1. monoclinic ZrO$_{2}$(-111) hydroxylated to 4.5 bridged OH groups/nm², Mg atom (bonded to 5 C, and to 2 O of the surface) of intact adsorbed MgCp2, coverage 0.75 per nm²: r2SCAN+rVV10 (remark: partly dissociated, with a bond stretched by over 18%; a bond of the surface opens) minimum Mg–C bond length 2.32 Å, longest Mg–C bond length 2.54 Å, smallest r(Mg–O) to a substrate atom 2.00 Å, longest Mg–O(surf) bond length 2.10 Å, height z (z = 0 at the top heavy atom of the adsorbate-free surface) 1.2 Å